First-principles data

| Formula | Space group | System | Functional | Result |
|---|---|---|---|---|
| Y3O3Se | R-3, No. 148 | - | r²SCAN | 1D u_rms(Y) at 298 K 0.069 Å; 1D u_rms(O) at 298 K 0.078 Å; 1D u_rms(Se) at 298 K 0.075 Å |
| Mg2Al2Se5 | P-3m1, No. 164 | hole carriers | HSE06 + spin-orbit coupling | absolute Seebeck coefficient S(T = 300 K) at doping level N = 1e+18 cm⁻³ 459 μV K⁻¹; absolute Seebeck coefficient S(T = 300 K) at doping level N = 1e+19 cm⁻³ 262 μV K⁻¹; absolute Seebeck coefficient S(T = 300 K) at doping level N = 1e+20 cm⁻³ 90 μV K⁻¹; absolute Seebeck coefficient S(T = 300 K) at doping level N = 1e+21 cm⁻³ 60 μV K⁻¹ |
| LiCuF4 | P21/c, No. 14 | - | r²SCAN | 1D u_rms(Li) at 298 K 0.178 Å; 1D u_rms(Cu) at 298 K 0.094 Å; 1D u_rms(F) at 298 K 0.123 Å |
| calcium hafnium oxide | R-3c, No. 167 | - | r²SCAN | cohesive energy with SOC 6.95 eV per atom |
| SrInAs | Pnma, No. 62 | - | HSE06 + spin-orbit coupling | 300 K intrinsic carrier concentration 1.3e+20 cm⁻³; 600 K intrinsic carrier concentration 1.6e+20 cm⁻³; 900 K intrinsic carrier concentration 2.2e+20 cm⁻³ |
| Ga2SiO4F2 | Pnma, No. 62 | - | r²SCAN | avg. on-site spring constant k of Ga 328 N/m; avg. on-site spring constant k of Si 678 N/m; avg. on-site spring constant k of O 317 N/m; avg. on-site spring constant k of F 167 N/m |
| M'-YTaO4 | P2/c | - | r²SCAN | phonon cutoff frequency 832 cm^-1; highest LO phonon frequency at Γ 832 cm^-1; arithmetic mean of the phonon frequencies 367 cm^-1; Debye temperature from the first moment of the phonon density of states 705 K; largest frequency gap in the phonon band structure 0 cm^-1; ZPVE 68.3 meV/atom |
| β-LiSn | - | - | r²SCAN | a-axis plasma energy 4.8 eV; c-axis plasma frequency 4.9 eV |